crystal  space group  system  method  result
Fe2Mn(001) surface  No. 63  -  DFT-r2SCAN  surface formation energy 2.1 J m-2
AlB3O6  No. 15  -  DFT-HSE06  calculated minimum direct band gap 8.85 eV
CuRu  No. 51  -  DFT-r2SCAN  crystal density 10.72 g/cm3; E_compound − E_competing phases 276 meV atom⁻¹; E_coh 4.82 eV atom⁻¹; DOS at EF 0.77 per eV per atom
MnGa  Pmma  (211) surface  DFT-r2SCAN  E_vac − EF 4.5 eV
MoBiCsSe5  No. 1  -  DFT-r2SCAN  crystal density 5.22 g/cm3; E_compound − E_competing phases 88 meV atom⁻¹; E_coh 3.32 eV atom⁻¹
Cu2BaO3  No. 141  -  DFT-r2SCAN  energy of the lowest non-altermagnetic order relative to the lowest altermagnetic order -8.9 meV per magnetic atom
Be3B6C2  No. 167  -  DFT-r2SCAN  crystal density 2.22 g/cm3; E_compound − E_competing phases 540 meV atom⁻¹; E_coh 5.48 eV atom⁻¹; DOS at EF 0.06 per eV per atom
Ga2Nb3LaB4  No. 13  spin polarization neglected  DFT-r2SCAN  crystal density 6.74 g/cm3; E_coh 6.16 eV atom⁻¹; DOS at EF 0.349 per eV per atom
Be2(BO3)(NO3)  C2  -  r²SCAN+rVV10  heat of formation -2.0 eV atom⁻¹
Ac2Cu2O5  Pbam  -  r²SCAN+U  cell volume per atom 13 Å^3/atom
CaTiB2O6  No. 148  -  DFT-r2SCAN  bulk modulus B0 132 GPa
RuCo3Y2  No. 166  spin polarization neglected  DFT-r2SCAN  bulk modulus B0 153 GPa
Li3HTeO5  No. 2  -  DFT-r2SCAN  net magnetic moment μ 0.0 μB/atom
Ti5Co2CuC5  P4/mmm  -  DFT-r2SCAN  maximum magnetic moment on an individual atom 1.75 μ_B; saturation magnetization 0.00 T; absolute value of the spin polarization at EF 0.00 %; magnetic energy difference ΔE = E_other − EFM (lowest-energy other order) -12 meV per magnetic atom
VTi3Sr4N8  No. 99  -  revTPSS  crystal density 4.75 g/cm3; DOS at EF 0.11 per eV per atom
NbMg2N3(0001) surface  No. 164  -  DFT-r2SCAN  surface formation energy 1.6 J m-2